Calculated properties

Crystal	Symmetry	Case	Method	Remark	Result
Si	-	pair made of a fluorine interstitial defect and substitutional zinc (F_i–Zn_Si), net spin 1 μB at charge 0 and 0 μB at charge -1	DD-r²SCAN + one-dimensional multiphonon theory with HSE06 coupling	from an extrapolated curve; other routes probably dominate; such values missed their lab check badly, and real capture can be far faster	direct nonradiative multiphonon electron capture cross section at T = 300 K, initial charge state 0 1.4e-19 cm²; hole trapping cross-section at 300 K, direct multiphonon mechanism, trap charge -1 before capture 7.7e-16 cm²
tetragonal TiSrO3	-	substitutional ruthenium on the titanium site (Ru_Ti), net spin 3 μB at charge +1 and 2 μB at charge 0	HSE06 + one-dimensional multiphonon theory	the carrier changes its orbital on the way; depends on the cell's size; may include a distortion of the host itself; from an extrapolated curve; other routes probably dominate; such values missed their lab check badly, and real capture can be far faster	direct nonradiative multiphonon electron capture cross section at T = 300 K, initial charge state +1 6.6e-16 cm²; direct nonradiative multiphonon electron capture cross section at T = 150 K, initial charge state +1 7.5e-16 cm²; direct nonradiative multiphonon electron capture cross section at T = 450 K, initial charge state +1 7.1e-16 cm²; electron trapping coefficient at 300 K via direct multiphonon emission, trap charge state +1 prior to capture 7.6e-09 cm³/s; Eσ for electron capture near 300 K, initial charge state q = +1 0.00 eV
3C-SiC	F-43m	substitutional molybdenum on the silicon site (Mo_Si), net spin 0 μB at charge +2 and 1 μB at charge +1	r²SCAN + one-dimensional multiphonon theory with HSE06 coupling	other routes probably dominate; such values missed their lab check badly, and real capture can be far faster	hole trapping cross-section at 300 K, direct multiphonon mechanism, trap charge +1 before capture 7.2e-24 cm²
m-HfO2	-	pair made of a copper interstitial defect and substitutional lanthanum on the hafnium site (Cu_i–La_Hf), net spin 1 μB at charge -1 and 0 μB at charge -2	r²SCAN + one-dimensional multiphonon theory with HSE06 coupling	one charge is never the lowest (negative U); such values missed their lab check badly, and real capture can be far faster	direct nonradiative multiphonon electron capture cross section at T = 300 K, initial charge state -1 1.2e-16 cm²
AlN	-	pair made of a hydrogen interstitial defect and substitutional calcium on the aluminum site (H_i–Ca_Al), net spin 1 μB at charge +1 and 0 μB at charge 0	HISS + one-dimensional multiphonon theory with HSE06 coupling	such values missed their lab check badly, and real capture can be far faster	hole trapping cross-section at 300 K, direct multiphonon mechanism, trap charge 0 before capture 1.3e-14 cm²
monoclinic ZrO2	P21/c	Ga on Zr's site, net spin 3 μB at charge +2 and 2 μB at charge +1	HSE06 + one-dimensional multiphonon theory	the same atoms are lower as another defect; the host also self-traps holes; such values missed their lab check badly, and real capture can be far faster	hole trapping cross-section at 300 K, direct multiphonon mechanism, trap charge +1 before capture 8.3e-20 cm²; hole trapping cross-section at 150 K, direct multiphonon mechanism, trap charge +1 before capture 1.7e-21 cm²; hole trapping cross-section at 450 K, direct multiphonon mechanism, trap charge +1 before capture 5.7e-19 cm²; direct multiphonon rate coefficient for hole capture at T = 300 K into the defect with initial charge q = +1 5.3e-13 cm³/s; Ea(σp) near 300 K, q = +1 before capture 0.14 eV
β-Ga2O3	-	pair made of an oxygen-site vacancy and substitutional nitrogen on the oxygen site (V_O–N_O), on the O site with 3 Ga neighbours at a mean 1.91 Å and the O site with 4 Ga neighbours at a mean 2.01 Å, net spin 1 μB at charge 0 and 0 μB at charge -1, in a metastable form at charge -1	HSE06 + one-dimensional multiphonon theory	one charge is never the lowest (negative U); near or past the s-wave limit, so it only shows fast capture; such values missed their lab check badly, and real capture can be far faster	direct nonradiative multiphonon electron capture cross section at T = 300 K, initial charge state 0 1.8e-13 cm²; direct nonradiative multiphonon electron capture cross section at T = 150 K, initial charge state 0 2.8e-13 cm²; direct nonradiative multiphonon electron capture cross section at T = 450 K, initial charge state 0 1.4e-13 cm²; electron trapping coefficient at 300 K via direct multiphonon emission, trap charge state 0 prior to capture 4.1e-06 cm³/s; Eσ for electron capture near 300 K, initial charge state q = 0 -0.02 eV
InGaZnO4	P2/m	N on O's site next to Zn on Ga's site, with its cations ordered, on the O site with 2 Ga + 2 Zn neighbours at a mean 1.99 Å, net spin 2 μB at charge +2 and 1 μB at charge +1, in a metastable form at charge +2	HSE06 + one-dimensional multiphonon theory	one charge is never the lowest (negative U); other routes probably dominate; such values missed their lab check badly, and real capture can be far faster	direct nonradiative multiphonon electron capture cross section at T = 300 K, initial charge state +2 2.8e-15 cm²; direct nonradiative multiphonon electron capture cross section at T = 150 K, initial charge state +2 3.5e-15 cm²; direct nonradiative multiphonon electron capture cross section at T = 450 K, initial charge state +2 2.4e-15 cm²; electron trapping coefficient at 300 K via direct multiphonon emission, trap charge state +2 prior to capture 6.5e-08 cm³/s; Eσ for electron capture near 300 K, initial charge state q = +2 -0.01 eV; hole trapping cross-section at 300 K, direct multiphonon mechanism, trap charge +1 before capture 1.4e-19 cm²
α-quartz SiO2	P3221	F on O's site next to Sn on Si's site, net spin 0 μB at charge +1 and 1 μB at charge 0, in a metastable form at charge +1	r²SCAN + one-dimensional multiphonon theory with HSE06 coupling	it has rearranged away from the named sites; other routes probably dominate; such values missed their lab check badly, and real capture can be far faster	direct nonradiative multiphonon electron capture cross section at T = 300 K, initial charge state +1 6e-19 cm²
rutile TiO2	-	substitutional yttrium on the titanium site (Y_Ti), net spin 1 μB at charge 0 and 0 μB at charge -1	HISS + one-dimensional multiphonon theory with HSE06 coupling	depends on the cell's size; other routes probably dominate; such values missed their lab check badly, and real capture can be far faster	direct nonradiative multiphonon electron capture cross section at T = 300 K, initial charge state 0 1.6e-23 cm²
GaN	-	pair made of a nitrogen-site vacancy and substitutional zinc on the gallium site (V_N–Zn_Ga), net spin 1 μB at charge +1 and 0 μB at charge 0	HSE06 + one-dimensional multiphonon theory	one charge is never the lowest (negative U); such values missed their lab check badly, and real capture can be far faster	hole trapping cross-section at 300 K, direct multiphonon mechanism, trap charge 0 before capture 1.3e-15 cm²; hole trapping cross-section at 150 K, direct multiphonon mechanism, trap charge 0 before capture 2.2e-15 cm²; hole trapping cross-section at 450 K, direct multiphonon mechanism, trap charge 0 before capture 9.2e-16 cm²; direct multiphonon rate coefficient for hole capture at T = 300 K into the defect with initial charge q = 0 1.3e-08 cm³/s; Ea(σp) near 300 K, q = 0 before capture -0.02 eV
β-Si3N4	P63/m	Al on Si's site next to Si on N's site, on the N site with 3 Si neighbours at a mean 1.73 Å, net spin 0 μB at charge 0 and 1 μB at charge -1, in a metastable form at charge -1	DD-r²SCAN + one-dimensional multiphonon theory with HSE06 coupling	one charge is never the lowest (negative U); the pair isn't bound at some charges; such values missed their lab check badly, and real capture can be far faster	direct nonradiative multiphonon electron capture cross section at T = 300 K, initial charge state 0 1.5e-15 cm²
rutile GeO2	-	substitutional iridium on the germanium site (Ir_Ge), net spin 2 μB at charge +1 and 1 μB at charge 0	HSE06 + one-dimensional multiphonon theory	other routes probably dominate; depends on where the coupling is taken; such values missed their lab check badly, and real capture can be far faster	hole trapping cross-section at 300 K, direct multiphonon mechanism, trap charge 0 before capture 8.9e-21 cm²; hole trapping cross-section at 150 K, direct multiphonon mechanism, trap charge 0 before capture 1e-20 cm²; hole trapping cross-section at 450 K, direct multiphonon mechanism, trap charge 0 before capture 1e-20 cm²; direct multiphonon rate coefficient for hole capture at T = 300 K into the defect with initial charge q = 0 9.2e-14 cm³/s; Ea(σp) near 300 K, q = 0 before capture 0.00 eV
ZnO	-	pair made of a zinc-site vacancy and substitutional nitrogen on the oxygen site (V_Zn–N_O), net spin 2 μB at charge -1 and 1 μB at charge -2	DD-r²SCAN + one-dimensional multiphonon theory with HSE06 coupling	one charge is never the lowest (negative U); from an extrapolated curve; other routes probably dominate; depends on where the coupling is taken; such values missed their lab check badly, and real capture can be far faster	hole trapping cross-section at 300 K, direct multiphonon mechanism, trap charge -2 before capture 3.8e-20 cm²
zinc-blende SiGe	F-43m	substitutional silver on the silicon site (Ag_Si), an ordered alloy, net spin 1 μB at charge 0 and 2 μB at charge -1	r²SCAN + one-dimensional multiphonon theory with HSE06 coupling	the spin is unsure; the carrier changes its orbital on the way; from an extrapolated curve; other routes probably dominate; such values missed their lab check badly, and real capture can be far faster	hole trapping cross-section at 300 K, direct multiphonon mechanism, trap charge -1 before capture 1.4e-18 cm²
cubic In2O3	-	pair made of a hydrogen interstitial defect and substitutional carbon on the oxygen site (H_i–C_O), net spin 0 μB at charge +3 and 1 μB at charge +2, in a metastable form at charge +3	HSE06 + one-dimensional multiphonon theory	it has rearranged away from the named sites; one charge is never the lowest (negative U); from an extrapolated curve; other routes probably dominate; such values missed their lab check badly, and real capture can be far faster	direct nonradiative multiphonon electron capture cross section at T = 300 K, initial charge state +3 2.7e-15 cm²; direct nonradiative multiphonon electron capture cross section at T = 150 K, initial charge state +3 6.7e-15 cm²; direct nonradiative multiphonon electron capture cross section at T = 450 K, initial charge state +3 1.5e-15 cm²; electron trapping coefficient at 300 K via direct multiphonon emission, trap charge state +3 prior to capture 6.7e-08 cm³/s; Eσ for electron capture near 300 K, initial charge state q = +3 -0.04 eV
rutile SnO2	P42/mnm	vacancy of O, net spin 1 μB at charge +1 and 0 μB at charge 0	HISS + one-dimensional multiphonon theory with HSE06 coupling	near or past the s-wave limit, so it only shows fast capture; such values missed their lab check badly, and real capture can be far faster	direct nonradiative multiphonon electron capture cross section at T = 300 K, initial charge state +1 3.3e-12 cm²
zinc-blende CdTe	F-43m	Ge on Cd's site, net spin 0 μB at charge +2 and 1 μB at charge +1	HISS + one-dimensional multiphonon theory with HSE06 coupling	from an extrapolated curve; other routes probably dominate; such values missed their lab check badly, and real capture can be far faster	direct nonradiative multiphonon electron capture cross section at T = 300 K, initial charge state +2 2e-17 cm²
ZrHfO4	Pc	pair made of a hydrogen interstitial defect and substitutional fluorine on the oxygen site (H_i–F_O), on the O site with 1 Hf + 2 Zr neighbours at a mean 2.11 Å, net spin 1 μB at charge +1 and 0 μB at charge 0, in a metastable form at charge +1	HSE06 + one-dimensional multiphonon theory	one charge is never the lowest (negative U); the host also self-traps holes; depends on where the coupling is taken; such values missed their lab check badly, and real capture can be far faster	hole trapping cross-section at 300 K, direct multiphonon mechanism, trap charge 0 before capture 4.6e-15 cm²; hole trapping cross-section at 150 K, direct multiphonon mechanism, trap charge 0 before capture 5.6e-15 cm²; hole trapping cross-section at 450 K, direct multiphonon mechanism, trap charge 0 before capture 4.3e-15 cm²; direct multiphonon rate coefficient for hole capture at T = 300 K into the defect with initial charge q = 0 3.4e-08 cm³/s; Ea(σp) near 300 K, q = 0 before capture 0.00 eV
alpha-Al2O3	R-3c	substitutional fluorine on the oxygen site (F_O), net spin 1 μB at charge 0 and 0 μB at charge -1	HISS + one-dimensional multiphonon theory with HSE06 coupling	one charge is never the lowest (negative U); it has rearranged away from the named sites; one vibration describes it poorly; such values missed their lab check badly, and real capture can be far faster	direct nonradiative multiphonon electron capture cross section at T = 300 K, initial charge state 0 3e-14 cm²
hexagonal La2O3	P-3m1	substitutional carbon on the oxygen site (C_O), net spin 0 μB at charge +6 and 1 μB at charge +5, in a metastable form at charge +5	DD-r²SCAN + one-dimensional multiphonon theory with HSE06 coupling	it has rearranged away from the named sites; one charge is never the lowest (negative U); an unsure charge correction; one vibration describes it poorly; from an extrapolated curve; other routes probably dominate; such values missed their lab check badly, and real capture can be far faster	direct nonradiative multiphonon electron capture cross section at T = 300 K, initial charge state +6 3e-20 cm²
wurtzite BeO	P6_3mc	hydrogen interstitial defect (H_i), net spin 1 μB at charge 0 and 0 μB at charge -1	HISS + one-dimensional multiphonon theory with HSE06 coupling	one charge is never the lowest (negative U); such values missed their lab check badly, and real capture can be far faster	direct nonradiative multiphonon electron capture cross section at T = 300 K, initial charge state 0 1.7e-19 cm²
tetragonal HfSiO4	I4_1/amd	substitutional germanium on the hafnium site (Ge_Hf), net spin 0 μB at charge 0 and 1 μB at charge -1	HISS + one-dimensional multiphonon theory with HSE06 coupling	one charge is never the lowest (negative U); from an extrapolated curve; such values missed their lab check badly, and real capture can be far faster	direct nonradiative multiphonon electron capture cross section at T = 300 K, initial charge state 0 4.5e-18 cm²